Q: What does binary-encounter-Bethe (BEB) theory on Hartree-Fock orbitals with an ωB97M-V threshold give for gaseous TiCp(OH)2 (name: (cyclopentadienyl)dihydroxotitanium) (remark: not checked against measurements; Hartree-Fock's electronic state may differ from DFT's)?
A: The total electron-impact ionization cross section at 50 eV is 16.7 Å², the total electron-impact ionization cross section at 70 eV is 17.8 Å², the total electron-impact ionization cross section at 100 eV is 17.6 Å², the total electron-impact ionization cross section at 200 eV is 14.4 Å², the total electron-impact ionization cross section at 500 eV is 8.63 Å² and the total electron-impact ionization cross section at 1000 eV is 5.29 Å².

Q: What does binary-encounter-Bethe (BEB) theory on Hartree-Fock orbitals with an ωB97M-V threshold give for gaseous Ga(allyl)2 (name: bis(allyl)gallium) (remark: not checked against measurements)?
A: The total electron-impact ionization cross section at 50 eV is 17.5 Å², the total electron-impact ionization cross section at 70 eV is 18.3 Å², the total electron-impact ionization cross section at 100 eV is 17.7 Å², the total electron-impact ionization cross section at 200 eV is 14.0 Å², the total electron-impact ionization cross section at 500 eV is 8.29 Å² and the total electron-impact ionization cross section at 1000 eV is 5.09 Å².